First-principles data

hexagonal Er2OsTc3 (#194) by PBEsol+DMFT at 600 K with a fixed double counting, paramagnetic (remark: 4f levels left out; 4f moments left out) → paramagnet's gap by DMFT 0.0 eV, mass enhancement by DMFT 1.11, electronic heat capacity coefficient γ by DMFT, per formula unit 17.5 mJ/(mol K²), instantaneous local moment by DMFT 1.75 μB, lasting local moment by DMFT 0.17 μB
orthorhombic IrMoSi (#62) by DFT (r2SCAN) → formation energy -0.57 eV/atom
(100)-oriented zinc-blende CdSe surface by DFT (r2SCAN) → surface energy 0.47 J/m2
monoclinic C15H8O2NF3 (#9) by HSE06+D3 → calculated band gap 4.05 eV
scheelite-type CaF4Zn by r2SCAN+rVV10 → magnetic moment 0.00 μB/atom
hexagonal AsKZn (#194) by r2SCAN+rVV10 → bulk modulus 38 GPa
V2Ru3In (P4/mmm) by DFT-PBEsol → shear modulus 89 GPa, Young's modulus 234 GPa
orthorhombic GeSSe (#24) by hybrid DFT (HSE06) → calculated band gap 2.89 eV